DFT results

1. aqueous [Pb(NH2OH)(OH)(H2O)4]⁺, distorted pentagonal pyramidal, singlet, ligand bound by 1 amine N, protonated at O on N; ligand, in any protonation state: hydroxylamine: B3LYP-D4/C-PCM with no outer waters O-H bond distance (most positive H) 0.970 Å, vibrational ZPE 389.8 kJ/mol, ligancy of Pb 6